{"compound": "Ti4CN3", "space_group": "Pm-3m, #221", "method": "GGA-PBEsol", "computed band gap [eV]": 0.00}
{"compound": "NaYF4", "space_group": "R-3m", "system": "(11-20) surface, 5.9 Å film", "method": "GGA-PBEsol", "computed band gap [eV]": 5.88}